DFT results

According to r2SCAN+D3(BJ), ordered In₀.₅Ga₀.₅S in P2₁/m (remark: doubtful: it includes the strain energy of another functional's geometry) has an energy of formation of -0.64 eV per atom.
According to r2SCAN+rVV10, AuCu₂Zn in Pmmm (remark: doubtful: it includes the strain energy of another functional's geometry) has an energy of formation of -0.09 eV per atom.